First-principles data

compound; space group; case; method; remark; result
Al2MgTeSe3; P1; 300 K; r²SCAN+rVV10; -; "3rd-order/2nd-order force ratio in percent for thermal displacements with classical statistics 18; percent 4-phonon contribution to τ⁻¹ of heat-carrying phonons 8; coherences' conductivity κC as a percentage of total lattice thermal conductivity 1"
SnMg2O4; Pbam; 600 K; r2SCAN; -; "frequency at 50% cumulative lattice thermal conductivity 100 cm⁻¹; frequency at 90% cumulative lattice thermal conductivity 340 cm⁻¹"
NbScMg2N4; P2/m; holes; HSE06 + spin-orbit coupling; -; maximum power factor divided by relaxation time at room temperature with a Seebeck coefficient magnitude of at least 100 μV/K 15 ×10¹⁰ W/(m K² s)
Re2MnO8; C2/m; -; r²SCAN+U+rVV10; -; "% change in a per 1% change in cell volume 0.16; relative change in lattice constant b (%) for a volume expansion of 1% 0.00; % change in c per 1% change in cell volume 0.84"
Al4BaSb2O12; I4/m; holes; HSE06 + spin-orbit coupling; -; "largest ratio of power factor to scattering time at room temperature 5.4 ×10¹⁰ W/(m K² s); largest ratio of power factor to scattering time at 600 K 9.3 ×10¹⁰ W/(m K² s); largest ratio of power factor to scattering time at 900 K 11 ×10¹⁰ W/(m K² s)"
beta-BiI; C2/m; -; r²SCAN+rVV10; -; "RMS atomic displacement (Bi, a axis, 298 K) 0.152 angstrom; root-mean-square displacement of bismuth atoms along b at 298 K 0.131 angstrom; root-mean-square displacement of bismuth along the c axis at 298 K 0.141 angstrom; RMS atomic displacement (I, a axis, 298 K) 0.146 angstrom; root-mean-square displacement of iodine atoms along b at 298 K 0.133 angstrom; root-mean-square displacement of iodine along the c axis at 298 K 0.198 angstrom"
Ga5La3SiO14; P3; -; r2SCAN; signs depend on the cell's orientation; "ionic part of the EO coefficient r13 6.46 pm/V; ionic part of the EO coefficient r33 5.99 pm/V; ionic part of the EO coefficient r11 2.74 pm/V; ionic part of the EO coefficient r41 -1.68 pm/V; ionic part of the EO coefficient r22 1.31 pm/V; ionic part of the EO coefficient r51 0.29 pm/V"
CdLi2SiO4; Pmn2_1; -; r2SCAN; signs depend on the cell's orientation; "linear EO (Pockels) coefficient r33 1.30 pm/V; linear EO (Pockels) coefficient r23 -0.82 pm/V; linear EO (Pockels) coefficient r13 -0.60 pm/V; linear EO (Pockels) coefficient r42 -0.54 pm/V; linear EO (Pockels) coefficient r51 -0.10 pm/V"